First-principles data

hybrid DFT (HSE06) predicts that Si on Y's site next to interstitial O in cubic Y2O3 (Ia-3) has a binding energy Eb (EF = Ev + Eg/2, > 0 is attractive) of 1.02 eV.